TiMo3N2 [Imm2] (+1.5% shear strain between [010] and [100]) was studied in DFT-PBEsol, where its density of states within about 0.2 eV of the Fermi level equals 0.384 states/eV per atom, its energy relative to the unstrained cell equals 1.372 meV/atom and its shear stress equals 2.521 GPa.

Within DFT-PBEsol, a sheet of Cu2SeTe is found to have a density of states within about 0.2 eV of the Fermi level of 0.499 states/eV per atom.

Within WC, Au2AgBi [P-6m2] (on the lattice of Au2AgSn) is found to have a density of states within about 0.2 eV of the Fermi level of 0.392 states/eV per atom and a mean Fermi velocity of 8.811 10⁵ m/s.

Within PBEsol+U, MoReNa2O6 [R-3] is found to have a density of states within about 0.2 eV of the Fermi level of 0.277 states/eV per atom.

Within DFT-PBEsol, PbCdNa2 [F-43m] is found to have a density of states within about 0.2 eV of the Fermi level of 0.218 states/eV per atom and a mean Fermi velocity of 6.888 10⁵ m/s.

Within PBE+U, Ni2Rh2LaSm [Imm2] is found to have a density of states within about 0.2 eV of the Fermi level of 0.610 states/eV per atom, a spin polarisation near the Fermi level of 14.28 % and a largest spin moment on one atom of 5.797 μB.

infinite-layer FeCaO2 [P4/mmm] was studied in DFT-PBE, where its density of states within about 0.2 eV of the Fermi level equals 0.470 states/eV per atom, its mean Fermi velocity equals 3.486 10⁵ m/s, its spin polarisation near the Fermi level equals -63.24 % and its largest spin moment on one atom equals 2.826 μB.

Within rev-vdW-DF2, ReZrSnSe6 [P3m1] is found to have a density of states within about 0.2 eV of the Fermi level of 0.367 states/eV per atom, a spin polarisation near the Fermi level of 41.50 % and a largest spin moment on one atom of 0.824 μB.